* protolytic equilibrium [ZrCl₃(OH)(H₂O)₂] ⇌ [ZrCl₃(OH)₂(H₂O)]⁻ + H⁺ in aqueous medium: ωB97M-V/SMD//B3LYP-D4 with no outer waters and a literature proton hydration energy (remark: this method missed its lab check; the method's mean absolute error on like measurements is 4.1 log units) acid ionization constant (pK_a) at 25 °C -0.7, standard Gibbs free energy change for the reaction at 25 °C -4.1 kJ mol⁻¹
* acid dissociation equilibrium [Cr(C₆H₅N₃)(H₂O)₅]³⁺ ⇌ [Cr(C₆H₅N₃)(OH)(H₂O)₄]²⁺ + H⁺ in water, ligand, in any protonation state: benzotriazole: PBE0-D3(BJ)/SMD//B3LYP-D4 with 12 explicit outer waters (remark: the same calculation in ωB97M-V/SMD missed its lab check; the method's mean absolute error on like measurements is 2.2 log units) acid ionization constant (pK_a) at 25 °C 2.4
* dissociation of aqueous C₆H₆N₃⁺ into H⁺ and C₆H₅N₃, ligand, in any protonation state: benzotriazole: PBE0-D3(BJ)/SMD//B3LYP-D4 with no outer waters and a literature proton hydration energy (remark: the same calculation in ωB97M-V/SMD missed its lab check; the method's mean absolute error on like measurements is 3.8 log units) acid ionization constant (pK_a) at 25 °C -0.8
* aqueous equilibrium [Fe(C2H9N2)(OH)(H2O)4]³⁺ ⇌ [Fe(C2H8N2)(OH)(H2O)3]²⁺ + H2O + H⁺, ligand, in any protonation state: ethylenediamine: ωB97M-V/SMD//B3LYP-D4 with 12 explicit outer waters (remark: this method missed its lab check; the method's mean absolute error on like measurements is 1.6 log units) acid ionization constant (pK_a) at 25 °C 1.6, standard Gibbs free energy change for the reaction at 25 °C 9.0 kJ mol⁻¹
* the aqueous equilibrium [SbCl(OH)5]⁻ ⇌ [SbOCl(OH)4]²⁻ + H⁺: PBE0-D3(BJ)/SMD//B3LYP-D4 with no outer waters and a literature proton hydration energy (remark: the same calculation in ωB97M-V/SMD missed its lab check; the method's mean absolute error on like measurements is 4.1 log units) acid ionization constant (pK_a) at 25 °C 22.0
* reaction [Ru(CH₃N₅)(OH)(H₂O)₄]²⁺ ⇌ [Ru(CH₃N₅)(OH)₂(H₂O)₃]⁺ + H⁺ in aqueous solution, ligand, in any protonation state: 5-aminotetrazolate: ωB97M-V/C-PCM//B3LYP-D4 with no outer waters and a literature proton hydration energy (remark: the same calculation in ωB97M-V/SMD missed its lab check) acid ionization constant (pK_a) at 25 °C -5.3
* acid dissociation equilibrium [Ru(H₂O)₆]³⁺ ⇌ [Ru(OH)(H₂O)₅]²⁺ + H⁺ in water: ωB97M-V/C-PCM//B3LYP-D4 with no outer waters and a literature proton hydration energy (remark: the same calculation in ωB97M-V/SMD missed its lab check) acid ionization constant (pK_a) at 25 °C -14.8
* aqueous deprotonation reaction [Ru(SO₄)(H₂O)₅]⁺ → [Ru(SO₄)(OH)(H₂O)₄] + H⁺, ligand, in any protonation state: sulfate: r²SCAN-D4/SMD//B3LYP-D4 with no outer waters and a literature proton hydration energy (remark: the same calculation in ωB97M-V/SMD missed its lab check; the method's mean absolute error on like measurements is 4.0 log units) acid ionization constant (pK_a) at 25 °C -0.8